Calculated properties

HfSiO4 in I41/amd, P on Si's site next to Y on Hf's site, charge -2, atom: Y with 8 O at 2.22 to 2.39 Å, part of the defect by PBEsol ΔSCF on r2SCAN geometries (remark: such values missed their lab check, which had only other elements) -> Y 3d core-level shift with respect to Y_Hf in the -1 charge state -0.05 eV
α-SnO, potassium-yttrium pair (K(Sn)–Y(Sn)), charge 0, atom: Y with 4 O at 2.15 to 2.25 Å, part of the defect by PBEsol ΔSCF on r2SCAN geometries (remark: such values missed their lab check, which had only other elements; less sure, as charge may have moved towards the hole) -> Y 3d core-level shift with respect to Y_Sn in the +1 charge state -0.39 eV
HfZrO4 in Pc, F on O's site next to Y on Zr's site, polar orthorhombic phase, Hf and Zr in alternate (001) planes, charge 0, on the O site with 2 Zr at 2.04 to 2.16 Å and 1 Hf at 2.13 Å, atom: Y with 6 O at 2.19 to 2.34 Å and 1 F at 2.20 Å, part of the defect by PBEsol ΔSCF on r2SCAN geometries (remark: such values missed their lab check, which had only other elements) -> Y 3d core-level shift with respect to Y_Hf in the -1 charge state 0.46 eV
α-Al2O3 in R-3c, F on O's site next to Y on Al's site, charge -1, atom: Y with 6 O at 2.11 to 3.01 Å and 1 F at 2.14 Å, part of the defect by PBEsol ΔSCF on r2SCAN geometries (remark: such values missed their lab check, which had only other elements) -> Y 3d core-level shift with respect to Y_Al in the 0 charge state -1.13 eV